First-principles data

- Si2ON2 (Cmc21), interstitial Li: HSE06 (remark: this charge state isn't settled) nearest-neighbor Li-O distance (charge state -1) 1.78 angstrom, nearest-neighbor Li-O distance (charge state -3) 1.82 angstrom
- B-niobium pentoxide, Li interstitial defect (Liᵢ): r2SCAN nearest-neighbor Li-O distance (charge state 0) 1.88 angstrom
- ferroelectric orthorhombic zirconia, Li interstitial defect (Liᵢ): HSE06 nearest-neighbor Li-O distance (charge state +1) 1.78 angstrom, nearest-neighbor Li-O distance (charge state 0) 1.79 angstrom
- cuprite cuprous oxide, Li interstitial defect (Liᵢ): DD-RSH-CAM (remark: this charge state isn't settled) nearest-neighbor Li-O distance (charge state +1) 2.09 angstrom, nearest-neighbor Li-O distance (charge state 0) 2.06 angstrom
- HfO2 (P42/nmc), interstitial Li: r2SCAN (remark: this charge state isn't settled) nearest-neighbor Li-O distance (charge state -1) 1.79 angstrom
- anatase TiO2 (I41/amd), Li on Ti's site: HSE06 (remark: this charge state isn't settled) nearest-neighbor Li-O distance (charge state +2) 1.78 angstrom, displacement of Li from the lattice site in charge state +2 0.51 angstrom, nearest-neighbor Li-O distance (charge state +1) 1.77 angstrom, displacement of Li from the lattice site in charge state +1 0.49 angstrom, nearest-neighbor Li-O distance (charge state 0) 1.85 angstrom, displacement of Li from the lattice site in charge state 0 0.52 angstrom
- wurtzite zinc oxide, Li-for-Zn substitution (LiZn): DD-RSH-CAM nearest-neighbor Li-O distance (charge state +1) 1.86 angstrom, displacement of Li from the lattice site in charge state +1 0.36 angstrom, nearest-neighbor Li-O distance (charge state 0) 1.89 angstrom, displacement of Li from the lattice site in charge state 0 0.31 angstrom, nearest-neighbor Li-O distance (charge state -1) 1.97 angstrom, displacement of Li from the lattice site in charge state -1 0.01 angstrom
- alpha-tellurium dioxide, Li interstitial defect (Liᵢ): HSE06 (remark: this charge state isn't settled) nearest-neighbor Li-O distance (charge state -1) 1.93 angstrom
- alpha-quartz GeO2 (P3121), interstitial Li: r2SCAN (remark: this charge state isn't settled) nearest-neighbor Li-O distance (charge state 0) 1.88 angstrom
- alpha-quartz silica (P3₂21, No. 154), Li-for-Si substitution (LiSi): r2SCAN (remark: this charge state isn't settled) nearest-neighbor Li-O distance (charge state +3) 1.97 angstrom, displacement of Li from the lattice site in charge state +3 2.38 angstrom, nearest-neighbor Li-O distance (charge state +2) 1.83 angstrom, displacement of Li from the lattice site in charge state +2 2.15 angstrom, nearest-neighbor Li-O distance (charge state 0) 1.83 angstrom, displacement of Li from the lattice site in charge state 0 1.52 angstrom